Calculated properties

SrCaAuAl in Amm2, (010) surface, 4.4 Å film / BLYP / electron work function 0.94 eV
ordered Hf0.2Ti0.8C in I4/m, No. 87, Ti-site Sc, 1 out of 12 / r2SCAN-L / density of states N(E) averaged over approximately EF ± 0.4 eV 0.170 states/eV per atom
Cu1 O6 Ta2(100) slab in P-1, No. 2, film 3.6 angstroms in thickness / DFT-r2SCAN (remark: not the ground state) / largest local magnetic moment (spin contribution) 0.684 μB
KAcCl4 in P4/mmm, neutral Cl vacancy, 24-atom cell, from the pure elements / DFT-PBEsol / E_form 4.42 eV
F1 H7 O2 V4 in P1, No. 1 / DFT-HSE06 / largest local magnetic moment (spin contribution) 1.979 μB
Ge4 O9 Sn1 in C2, No. 5, neutral Cu interstitial, 28-atom supercell, referenced to the pure elements / PET-OMat-S (machine-learned potential) / E_form 1.41 eV
H1 Na1 Se1 Zn1 in R-3m, No. 166 / DD-RSH-CAM / calculated largest Eg near the Fermi energy 4.207 eV / calculated occupied-unoccupied gap 4.207 eV
Ag4 Cu1 In1 in P3m1, No. 156, neutral vacant In site, cell size N_atoms = 24 / optB88-vdW / density of states N(E) averaged over approximately EF ± 0.4 eV 0.313 states/eV per atom
K2IrCl2Br4 in C2/m, (001) surface, 17.5 Å film / DFT-HSE06 / magnetic moment per atom 0.11 μ_B/atom
As2 F2 O1 Sr2 Ti2 in I4/mmm, No. 139 / DFT-PBEsol / atomic volume 17.2 A^3/atom
Cd2 In1 Na1 S4(100) slab in I-42m, No. 121, film 12.1 angstroms in thickness / DFT-HSE06 / ionization potential 6.51 eV
LaWN2 in C2/m / DFT-PBEsol (remark: doubtful: it relaxed to a cell whose proportions differ from the given one's by over 8%) / θD from the mean sound velocity 482.0 K